First-principles data

| Formula | Space group | Case | Functional | Calculated band gap energy at the crystal face [eV] |
|---|---|---|---|---|
| alpha-SnSe | - | (100) surface plane, outermost layer Sn, subsurface Se | r²SCAN+rVV10 | 0.87 |
| RbGd2CuS4 | Cmcm | (130) surface, ending in half a plane of Cu over Rb | r2SCAN meta-GGA | 1.24 |
| HgCd4Te5 | R3m | (11-20) surface, ending in HgCd4Te5 over HgCd4Te5 | r²SCAN+rVV10 | 0.62 |
| Na2Pd(NO3)4 | P21/c, No. 14 | (100) surface plane, outermost layer O, subsurface O and N | r2SCAN meta-GGA | 2.19 |
| Na3InCl6 | P-31c, No. 163 | (0001) surface plane, outermost layer Na, subsurface 3 Cl | r²SCAN+rVV10 | 3.98 |
| AgAl5Se8 | P-42m, No. 111 | (100) surface plane, outermost layer half a layer of AgAl2, subsurface 2 Se | r²SCAN+rVV10 | 1.79 |
| SrCaCu2As2 | P-3m1, No. 164 | (10-12) surface plane, outermost layer As, subsurface Cu | r2SCAN meta-GGA | 0.12 |
| Y4CrOS6 | Pmn21, No. 31 | (110) surface plane, outermost layer half a layer of Cr, subsurface 2 S | r2SCAN meta-GGA | 0.24 |